Simulation summary

Formula  Space group  Functional  Result
C₁₂H₁₂Cl₄N₂O₂Pu  P1̄, no. 2  r2SCAN+rVV10  mean Bader atomic volume of nitrogen 13.3 Å^3; mean Bader atomic volume of hydrogen 5.2 Å^3; mean Bader atomic volume of plutonium 15.6 Å^3; mean Bader atomic volume of carbon 10.4 Å^3; mean Bader atomic volume of oxygen 16.0 Å^3; mean Bader atomic volume of chlorine 34.2 Å^3
C₃₂H₃₂N₂O₄Zn  C2, no. 5  r2SCAN+rVV10  mean Bader atomic volume of nitrogen 12.9 Å^3; mean Bader atomic volume of hydrogen 6.7 Å^3; mean Bader atomic volume of zinc 11.2 Å^3; mean Bader atomic volume of carbon 10.0 Å^3; mean Bader atomic volume of oxygen 15.2 Å^3
La₄Pd₂Rh  Cm, no. 8  r²SCAN  mean Bader atomic volume of lanthanum 26.7 Å^3; mean Bader atomic volume of rhodium 29.7 Å^3; mean Bader atomic volume of palladium 30.0 Å^3
O₁₁P₂V₃  P2₁/c, no. 14  r2SCAN+U  mean Bader atomic volume of vanadium 7.6 Å^3; mean Bader atomic volume of phosphorus 2.8 Å^3; mean Bader atomic volume of oxygen 15.3 Å^3
RbSb₃Se₅  P2₁/c, no. 14  r2SCAN+rVV10  mean Bader atomic volume of rubidium 28.2 Å^3; mean Bader atomic volume of antimony 25.2 Å^3; mean Bader atomic volume of selenium 33.3 Å^3
ordered LaPt₂Sn₀.₅Si₁.₅  P4̄m2, no. 115  r²SCAN  mean Bader atomic volume of lanthanum 20.5 Å^3; mean Bader atomic volume of platinum 23.5 Å^3; mean Bader atomic volume of tin 17.6 Å^3; mean Bader atomic volume of silicon 13.7 Å^3
Ba₂O₅Sc₂  Pnma, no. 62  r²SCAN  mean Bader atomic volume of barium 23.6 Å^3; mean Bader atomic volume of scandium 9.6 Å^3; mean Bader atomic volume of oxygen 16.1 Å^3
Al₉MgMn  P6₃/mmc, no. 194  r²SCAN  mean Bader atomic volume of magnesium 10.0 Å^3; mean Bader atomic volume of manganese 30.6 Å^3; mean Bader atomic volume of aluminum 16.9 Å^3
full-Heusler MnRu₂Sn  -  r²SCAN  mean Bader atomic volume of ruthenium 17.2 Å^3; mean Bader atomic volume of manganese 10.5 Å^3; mean Bader atomic volume of tin 14.9 Å^3
Ba2Ga3Sn  Pmm2  r²SCAN  mean Bader atomic volume of barium 30.1 Å^3; mean Bader atomic volume of gallium 28.4 Å^3; mean Bader atomic volume of tin 36.9 Å^3
layered perovskite LaNaO₄Ti  -  r²SCAN  mean Bader atomic volume of sodium 9.1 Å^3; mean Bader atomic volume of lanthanum 17.5 Å^3; mean Bader atomic volume of titanium 7.1 Å^3; mean Bader atomic volume of oxygen 14.7 Å^3
CoMo₅Ta₆  Immm, no. 71  r²SCAN  mean Bader atomic volume of tantalum 15.3 Å^3; mean Bader atomic volume of molybdenum 17.7 Å^3; mean Bader atomic volume of cobalt 15.1 Å^3